DFT results

TaRh<sub>2</sub>Ni (P4/mmm), neutral Rh-on-Ni antisite (RhNi), 32-atom cell by r2SCAN meta-GGA -> density of states within about 0.4 eV of the Fermi level 0.626 states/eV per atom